- Rh(CH2CHCH2)3* on NH-precovered Rh(111), 3.8 NH nm⁻², 1.57 nm² surface supercell: r2SCAN+rVV10//rev-vdW-DF2 (remark: the same calculation in rev-vdW-DF2 missed its lab check on clean surfaces; the slab's lower magnetic state isn't used) adsorption energy (negative values indicate binding) -1.52 eV
- oxygen vacancy near the SiO2/Si(001) interface, 3.1 Å deep in the a-SiO2 layer measured from interface 2, bonded to 2 Si: TASK (remark: one site in one model; its rebonding leaves an atom further out short of a bond; the defect moves or rebonds away from this site; the same calculation in HSE06 missed its lab check) Hubbard U of the defect level, U_eff, with q = -1 as the middle charge state -0.33 eV
- aqueous cleavage of the Ti-N bond of Ti(NH2)3-NHTi(NH2)3 (a cluster model of a nitrogen-rich nitride of Ti) by water, pure-water hydrolysis, 3 explicit water molecules added: ωB97M-V/SMD//B3LYP-D4 (remark: this method missed its lab check; the metal has fewer neighbors than in many solids, so may react far more easily than its film; the metal may hold too few waters; ωB97M-V's barriers on metals are below measured ones; forms with a further bridge, which can be much lower, were left out) log10 of the pseudo-first-order Eyring rate constant per bond in s⁻¹ at 25 °C in pure water 7.6
- β-Si3N4 [P63/m], Al on Si's site next to interstitial H, net spin 0 μB at charge 0 and 1 μB at charge -1, in a metastable form at charge -1: DD-r2SCAN (remark: one charge is never the lowest (negative U); such values missed their lab check) lattice relaxation energy in charge state 0, starting from the relaxed structure of charge state -1 1.98 eV, Huang-Rhys parameter for charge state 0, from the relaxed geometry of charge state -1 32, effective mode energy in charge state 0, one-dimensional 0/-1 configuration coordinate 59 meV, effective mode energy in charge state -1, one-dimensional 0/-1 configuration coordinate 54 meV, emission FWHM at 0 K for hole capture in charge state -1 0.89 eV